| compound | symmetry | method | conduction-band effective mass [m_0] |
|---|---|---|---|
| InBiV2O8 | I-4m2 | DFT-PBEsol | 2.11 |
| rhombohedral In3Se2SF3 | R32 | DFT-PBEsol | 0.16 |
| tetragonal ordered Ga0.2Al0.8Sb | I-4m2 | WC | 0.10 |
| monoclinic In2ZnHfN4 | Pm | revTPSS | 0.13 |